First-principles data

Calculations on diffusion of the interstitial O along the Σ5 (310)[001] symmetric tilt grain boundary in CsCl-type RuAl with RPBE (remark: not checked against measurements) yield a segregation energy from the same defect in bulk RuAl (negative if bound) of -1.74 eV.